Simulation summary

Formula	System	Method	Remark	Thermodynamic charge transition level ε(+2/+1) referenced to the Al$_{0.25}$Ga$_{0.75}$N valence band maximum [eV]
•N≡Si2Ga dangling bond with an added F, near the interface of Si$_{3}$N$_{4}$ on polar-face Al$_{0.25}$Ga$_{0.75}$N	1.1 Å into amorphous Si$_{3}$N$_{4}$ from interface 1 (metal-polar Al$_{0.25}$Ga$_{0.75}$N(0001)/Si$_{3}$N$_{4}$)	DFT (r2SCAN)	one site in one model; one charge is only metastable; the glass itself may hold the carrier; a lower structure may be missing; the passivant also bonds to other atoms; the carrier is trapped on other atoms nearby; the same calculation in HSE06 missed its lab check	-0.32